Computed values

SrAu5In (I-4m2, tetragonal) by r2SCAN meta-GGA → plasma frequency 4.54 eV, rms Fermi velocity 7.78 ×10⁵ m/s, resistivity times mean free path 20.4 ×10⁻¹⁶ Ω m², lowest plasma frequency 4.31 eV, highest plasma frequency 4.66 eV, resistivity times mean free path along best axis 19.2 ×10⁻¹⁶ Ω m²
La8Ir3AsTe4 (R-3m, rhombohedral) by r2SCAN+rVV10 → plasma frequency 2.21 eV, rms Fermi velocity 3.25 ×10⁵ m/s, resistivity times mean free path 34.7 ×10⁻¹⁶ Ω m², lowest plasma frequency 1.89 eV, highest plasma frequency 2.74 eV, resistivity times mean free path along best axis 24.7 ×10⁻¹⁶ Ω m²
ordered Ag3Ga0.25Al0.75 (P4/mmm, tetragonal) by r2SCAN meta-GGA → plasma frequency 7.67 eV, rms Fermi velocity 11.4 ×10⁵ m/s, resistivity times mean free path 9.95 ×10⁻¹⁶ Ω m², lowest plasma frequency 7.62 eV, highest plasma frequency 7.69 eV, resistivity times mean free path along best axis 9.87 ×10⁻¹⁶ Ω m²
V2Fe3Al (Cmmm, orthorhombic) by r2SCAN meta-GGA → plasma frequency 2.82 eV, rms Fermi velocity 2.40 ×10⁵ m/s, resistivity times mean free path 16.3 ×10⁻¹⁶ Ω m², lowest plasma frequency 2.41 eV, highest plasma frequency 3.29 eV, resistivity times mean free path along best axis 13.4 ×10⁻¹⁶ Ω m²
Hf2Ni2Ir4B (I4/mmm, tetragonal) by r2SCAN meta-GGA → plasma frequency 2.81 eV, rms Fermi velocity 3.23 ×10⁵ m/s, resistivity times mean free path 21.3 ×10⁻¹⁶ Ω m², lowest plasma frequency 2.11 eV, highest plasma frequency 3.10 eV, resistivity times mean free path along best axis 18.2 ×10⁻¹⁶ Ω m²
LaHf2Sn (Cmcm, orthorhombic) by r2SCAN meta-GGA → plasma frequency 1.67 eV, rms Fermi velocity 2.33 ×10⁵ m/s, resistivity times mean free path 46.3 ×10⁻¹⁶ Ω m², lowest plasma frequency 1.02 eV, highest plasma frequency 1.92 eV, resistivity times mean free path along best axis 34.6 ×10⁻¹⁶ Ω m²
Hf6PdSe2 (P-62m) by r2SCAN meta-GGA → plasma frequency 3.01 eV, rms Fermi velocity 3.84 ×10⁵ m/s, resistivity times mean free path 22.1 ×10⁻¹⁶ Ω m², lowest plasma frequency 1.16 eV, highest plasma frequency 4.95 eV, resistivity times mean free path along best axis 8.25 ×10⁻¹⁶ Ω m²
Zr2ZnP (P21/m) by r2SCAN meta-GGA → plasma frequency 3.47 eV, rms Fermi velocity 4.31 ×10⁵ m/s, resistivity times mean free path 18.4 ×10⁻¹⁶ Ω m², lowest plasma frequency 2.18 eV, highest plasma frequency 4.73 eV, resistivity times mean free path along best axis 10.0 ×10⁻¹⁶ Ω m²
VWMo (C2/m, monoclinic) by r2SCAN meta-GGA → plasma frequency 6.62 eV, rms Fermi velocity 7.02 ×10⁵ m/s, resistivity times mean free path 8.32 ×10⁻¹⁶ Ω m², lowest plasma frequency 6.41 eV, highest plasma frequency 6.75 eV, resistivity times mean free path along best axis 7.79 ×10⁻¹⁶ Ω m²
Sc4CBi2 (I4/mmm, tetragonal) by r2SCAN meta-GGA → plasma frequency 2.51 eV, rms Fermi velocity 2.69 ×10⁵ m/s, resistivity times mean free path 23.1 ×10⁻¹⁶ Ω m², lowest plasma frequency 1.90 eV, highest plasma frequency 2.76 eV, resistivity times mean free path along best axis 19.6 ×10⁻¹⁶ Ω m²
TiW (Pmmn) by r2SCAN meta-GGA → plasma frequency 4.72 eV, rms Fermi velocity 3.70 ×10⁵ m/s, resistivity times mean free path 9.02 ×10⁻¹⁶ Ω m², lowest plasma frequency 2.96 eV, highest plasma frequency 5.87 eV, resistivity times mean free path along best axis 5.73 ×10⁻¹⁶ Ω m²
Mg13Ir3 (R-3c) by r2SCAN meta-GGA → plasma frequency 3.04 eV, rms Fermi velocity 3.68 ×10⁵ m/s, resistivity times mean free path 21.3 ×10⁻¹⁶ Ω m², lowest plasma frequency 3.00 eV, highest plasma frequency 3.13 eV, resistivity times mean free path along best axis 19.7 ×10⁻¹⁶ Ω m²